First-principles data

We ran HSE06 on Cs2AgLuBr6 (space group Fm-3m) and found that its magnetic moment is 0.0 μB per atom.

We ran r²SCAN on AuPd₂EuSb (space group P4/nmm, no. 129) and found that its shear modulus is 32 GPa and its Young's modulus is 85 GPa.